[r2SCAN] SnPd4BaP2 (space group P4/mmm, tetragonal), V_Ba^{×}, cell size N_atoms = 32: density of states N(E) averaged over approximately E_F ± 0.4 eV = 0.554 states/eV per atom
[r2SCAN] Pd3Se4 (space group I4_1/amd, tetragonal): density of states N(E) averaged over approximately E_F ± 0.4 eV = 0.493 states/eV per atom
[rVV10] Hf3S2SeTe3 (space group Cm), Sc substituting for Hf (next to 2 S, 1 Se and 3 Te), 1 in 9: density of states N(E) averaged over approximately E_F ± 0.4 eV = 0.186 states/eV per atom
[MS-PBEl] La4MgCaSe2S4 (space group Pm, monoclinic): density of states N(E) averaged over approximately E_F ± 0.4 eV = 0.349 states/eV per atom, ΔE_mix vs. P2/m CaMgLa4S6 and P2/m CaMgLa4Se6 = 12.25 meV atom⁻¹